Calculated properties

## bimolecular gas-phase exchange AlH(CH3)2 + Zn(C2H5)2 → Al(C2H5)(CH3)2 + ZnH(C2H5)
r2SCAN-D4//ωB97X-D3(BJ) results
remark: not checked against measurements
enthalpy of reaction at 298 K: -19.7 kJ mol⁻¹

## gas-phase reaction Mg(hfac)2 + H2O → Mg(OH)(hfac) + Hhfac, hfac: hexafluoroacetylacetonato
ωB97M-V//PBE0-D3(BJ) results
remark: not checked against measurements
reaction enthalpy at 298 K: 157.4 kJ mol⁻¹
ΔG (298 K, 1 bar): 137 kJ mol⁻¹
ΔG (500 K, 1 bar): 120 kJ mol⁻¹
ΔG (700 K, 1 bar): 103 kJ mol⁻¹

## gas-phase reaction Co(iPr-dad)2 → Co(iPr-dad) + iPr-dad, iPr-dad: 1,4-diisopropyl-1,4-diazabutadiene
PBE0-D3(BJ) results
remark: not checked against measurements; a ground state's spin is unsure
reaction enthalpy at 298 K: 324.0 kJ mol⁻¹
ΔrS at 298 K, 1 bar: 236 J/(mol K)

## gas-phase reaction SiBr2Cl2 → SiBrCl2 + Br
ωB97M-V//PBE0-D3(BJ) results
reaction enthalpy at 298 K: 373.1 kJ mol⁻¹

## gas-phase reaction AsH2(tBu) → As(tBu) + H2
ωB97M-V//PBE0-D3(BJ) results
remark: not checked against measurements
reaction enthalpy at 298 K: 164.3 kJ mol⁻¹
ΔG (298 K, 1 bar): 129 kJ mol⁻¹
ΔG (500 K, 1 bar): 104 kJ mol⁻¹
ΔG (700 K, 1 bar): 79 kJ mol⁻¹

## gas-phase reaction SnBr4 + NH3 → SnBr3(NH2) + HBr
ωB97M(2)//PBE0-D3(BJ) results
remark: not checked against measurements
reaction enthalpy at 298 K: 86.1 kJ mol⁻¹

## gas-phase reaction Hf(MeCp)2Me(OMe) + HF → Hf(MeCp)2F(OMe) + CH4
CCSD(T)//PBE0-D3(BJ) results
reaction enthalpy at 298 K: -207.3 kJ mol⁻¹

## gas-phase reaction between HfCl4 and SiH2 yielding the insertion product Hf(SiH2Cl)Cl3
PBE0-D3(BJ)//ωB97X-D3(BJ) results
remark: the same calculation in ωB97M-V missed its lab check on transition metals' reaction enthalpies; the bond is only partly broken in the product
enthalpy of reaction at 298 K: -142.3 kJ mol⁻¹

## the gas-phase reaction BH2N(C(CH3)(NCH3))(CH3) → CH3NC(CH3)NCH2 + BH3
ωB97M(2)//PBE0-D3(BJ) results
remark: not checked against measurements
reaction enthalpy at 298 K: 264.7 kJ mol⁻¹

## gas-phase abstraction Ru(EtCp)2 + OH → Ru(cyclo[C(CHCH3)CHCHCHCH])(EtCp) + H2O
ωB97M-V//ωB97X-D3(BJ) results
remark: this method missed its lab check on transition metals' reaction enthalpies
enthalpy of reaction at 298 K: -110.8 kJ mol⁻¹
reaction Gibbs energy Δ_rG at 100 °C and 1 bar: -119.6 kJ mol⁻¹
reaction Gibbs energy Δ_rG at 200 °C and 1 bar: -121.9 kJ mol⁻¹
reaction Gibbs energy Δ_rG at 300 °C and 1 bar: -124.3 kJ mol⁻¹
reaction Gibbs energy Δ_rG at 400 °C and 1 bar: -126.7 kJ mol⁻¹

## gas-phase reaction Cu(iPr-amd) + H2O → Cu(OH) + HiPr-amd, iPr-amd: N,N'-diisopropylacetamidinato
ωB97M-V//PBE0-D3(BJ) results
remark: not checked against measurements; unsure, as CCSD(T) disagrees
reaction enthalpy at 298 K: 45.3 kJ mol⁻¹
ΔG (298 K, 1 bar): 39 kJ mol⁻¹
ΔG (500 K, 1 bar): 33 kJ mol⁻¹
ΔG (700 K, 1 bar): 28 kJ mol⁻¹

## the gas-phase reaction HfCp2Cl2 + cyclo[OSiH2OSiH2OSiH2] → Hf(OSiH2OSiH2OSiH2Cl)Cp2Cl, second reactant: a molecular model of a siloxane ring of three Si; surface modeled: silica
PW6B95-D3(BJ)//ωB97X-D3(BJ) results
remark: not checked against measurements
enthalpy of reaction at 298 K: -11.7 kJ mol⁻¹